Computed values

crystal, functional, energy above the other polymorph in the random phase approximation [meV atom⁻¹]
C54-titanium disilicide, the RPA on two polymorphs (on r²SCAN's orbitals), 5
anti-CdI2-type dititanium oxide, the RPA on two polymorphs (on r²SCAN's orbitals), -5